{"compound": "α-cristobalite SiO2(101) with 4.9 single silanols per nm²", "system": "reaction O-VO(OiPr)2* → O-VO(OH)(OiPr)* + MeCH=CH2 (alkene elimination; following O-H* + VO(OiPr)3 → O-VO(OiPr)2* + iPrOH; the grafted V is bonded to one O of the surface), 1.63 nm² cell", "method": "RPBE//r²SCAN+rVV10", "remark": "not checked against measurements", "activation barrier [eV]": 1.96, "reverse barrier (from the adsorbed products) [eV]": 1.39}